non-crystalline HfO2 carrying 6.7 OH per nm² of surface, surface Hf atom (bonded to 6 O, and to Cl of the adsorbate; 3.1 Å below the adsorbate-free surface's top heavy atom) beside intact adsorbed SnCl4, surface coverage 0.84 nm⁻² by r2SCAN on r2SCAN+rVV10 geometries (remark: one small patch, and a learned potential made the glass) → Bader effective charge of hafnium in the ground state 2.66 e, Bader charge on Hf in the core-hole state, including the charge of the hole 2.79 e